Calculated properties

Tb3InS6 (terbium indium sulfide) [Pnnm, #58], (100) facet, outermost layer S, subsurface half a layer of Tb, TbS and 2 S by DFT (r2SCAN) → perpendicular relaxation of the outermost sulfur atoms away from the slab's central plane -0.07 Å
polar orthorhombic hafnia [Pca2_1, #29], Ti–Sc defect pair (Ti_Hf–Sc_Hf) by hybrid DFT (HSE06) → pair binding energy (positive = bound) for (Sc_Hf–Ti_Hf)⁰ from Sc_Hf⁰ + Ti_Hf⁰ 0.11 eV, pair binding energy (positive = bound) for (Sc_Hf–Ti_Hf)⁻ from Sc_Hf⁻ + Ti_Hf⁰ 0.10 eV, pair binding energy (positive = bound) for (Sc_Hf–Ti_Hf)²⁻ from Sc_Hf⁻ + Ti_Hf⁻ -0.12 eV, pair binding energy (positive = bound) for (Sc_Hf–Ti_Hf)³⁻ from Sc_Hf⁻ + Ti_Hf²⁻ -0.34 eV
Sr2CuGaO3S [P4/nmm, #129], O vacancy, 4f site at (0.75, 0.25, 0.29) by r2SCAN with HSE06 band edges (remark: further charges may be stable) → zero-phonon line for electron capture in charge state +1 1.05 eV, lattice relaxation energy for electron capture by the +1 charge state 0.67 eV, mean phonon energy of the q → q − 1 electron-capture transition with q = +1 39 meV, lower bound on the electron–phonon coupling strength (Huang–Rhys S) for electron capture at defect charge +1 17.1, classical electron capture barrier ΔE_b (initial charge +1) 0.05 eV
bixbyite In2O3 [Ia-3], Zn on In's site next to interstitial H by PBE0 → pair binding energy (positive = bound) for (Zn_In–H_i)⁺ from Zn_In⁰ + H_i⁺ 0.48 eV, pair binding energy (positive = bound) for (Zn_In–H_i)⁰ from Zn_In⁻ + H_i⁺ 0.86 eV
Ag3AuSeS [I2_13, #199], Au vacancy, defect formation energy minimized over growth conditions by r2SCAN with HSE06 band edges → defect formation energy at mid-gap 0.67 eV
TaNiB2 (tantalum nickel boride) [Pnma, #62], (100) facet, outermost layer half a layer of Ni, subsurface Ta by DFT (r2SCAN) → E_surf 3.19 J/m^2
rocksalt calcium sulphide [Fm-3m, #225], S-site P by DD-RSH-CAM → (+/3+) thermodynamic transition level above the valence band edge 0.91 eV, (+/3+) thermodynamic transition level below the conduction band edge 3.32 eV, (0/+) thermodynamic transition level above the valence band edge 1.00 eV, (0/+) thermodynamic transition level below the conduction band edge 3.23 eV, (-/0) thermodynamic transition level above the valence band edge 1.93 eV, (-/0) thermodynamic transition level below the conduction band edge 2.30 eV
CaNb3O8 [Cm], (001) surface, ending in 2 O over CaNbO by DFT (r2SCAN) → E_vac − E_F 4.63 eV
AuCu3-type YbSn3(110), outermost layer half a layer of Sn, subsurface YbSn by DFT (r2SCAN) → mean tensile surface stress (τ_11 + τ_22)/2 0.5 N/m
rhombohedral LaAlO3 [R-3c], F on O's site next to a vacancy of Al by PBE0 (remark: the host may rearrange around F_O–v_Al(+2); the host may rearrange around v_Al(+1)) → pair binding energy (positive = bound) for (F_O–V_Al)²⁺ from F_O⁺ + V_Al⁺ 0.83 eV
NaIr2P2 (sodium iridium phosphide) [I4/mmm, #139] by DFT (r2SCAN) → cell volume per atom 18.3 Å^3/atom
Sr2MnTe2F2 [P-4m2], (110) surface, ending in Sr2Te2 over MnF2, from the bulk band edges by hybrid DFT (HSE06) → ionization potential (IP) 5.09 eV
zircon-type ZrSiO4, Si antisite on the Zr site by DD-RSH-CAM → (-/0) thermodynamic transition level above the valence band edge 5.98 eV, (-/0) thermodynamic transition level below the conduction band edge 2.04 eV, (2-/-) thermodynamic transition level above the valence band edge 6.28 eV, (2-/-) thermodynamic transition level below the conduction band edge 1.74 eV
tungstenite (tungsten disulphide) [P6_3/mmc, #194], S-site Cl by r2SCAN+rVV10 with HSE06 band edges → (0/+) thermodynamic transition level above the valence band edge 1.12 eV, (0/+) thermodynamic transition level below the conduction band edge 0.46 eV, (-/0) thermodynamic transition level above the valence band edge 1.52 eV, (-/0) thermodynamic transition level below the conduction band edge 0.06 eV
SrMnAsF(102) [P4/nmm, #129], outermost layer MnF, subsurface As by DFT (r2SCAN) → occupied surface-state energy relative to the VBM 0.18 eV, mean tensile surface stress (τ_11 + τ_22)/2 0.7 N/m
Ra2B5O9I [Pnn2, #34] by DFT (r2SCAN) → nearest-neighbour bond length d(B–O) 1.36 Å, nearest-neighbour bond length d(Ra–O) 2.69 Å, nearest-neighbour bond length d(O–I) 3.18 Å, nearest-neighbour bond length d(Ra–I) 3.36 Å
Mg2TaN3 [C2/m], Ti on Ta's site by r2SCAN with HSE06 band edges → (-/0) thermodynamic transition level above the valence band edge 0.00 eV, (-/0) thermodynamic transition level below the conduction band edge 2.13 eV
Cd4OS3(010) [Pmn2_1, #31], outermost layer Cd2S2, subsurface CdO by DFT (r2SCAN) → occupied surface-state energy relative to the VBM 0.32 eV, mean tensile surface stress (τ_11 + τ_22)/2 0.2 N/m
chalcopyrite AGSe, Ga-site Si, defect formation energy minimized over growth conditions by r2SCAN+rVV10 with HSE06 band edges → defect formation energy at mid-gap 0.44 eV
W(Te1−xSex)2 (x = 0.1165) [P6_3/mmc, #194], random solid solution by r2SCAN+rVV10 → heat of mixing 7.6 meV/atom, interaction parameter Ω 0.111 eV per shared site, density 9.40 g/cm^3, excess volume relative to Vegard's law 0.5 %
Ag2GaAlSe4 [I-4], Ag vacancy, site 2c at 0 0.5 0.25 by r2SCAN+rVV10 with HSE06 band edges → (-/0) thermodynamic transition level above the valence band edge 0.08 eV, (-/0) thermodynamic transition level below the conduction band edge 1.80 eV
Hf2Pd2InBi intermetallic [I-42d, #122], (001) facet, outermost layer half a layer of Pd, subsurface Hf2InBi by DFT (r2SCAN) → mean tensile surface stress (τ_11 + τ_22)/2 1.7 N/m
NiCu intermetallic [Pmmn, #59], (010) facet, outermost layer NiCu, subsurface NiCu by DFT (r2SCAN) → E_surf 2.15 J/m^2
CdSnxSi1−xP2 (x = 0.733) [I-42d, #122], random solid solution by r2SCAN+rVV10 → ⟨d_NN(Sn–P)⟩ 2.51 Å, ⟨d_NN(Si–P)⟩ 2.27 Å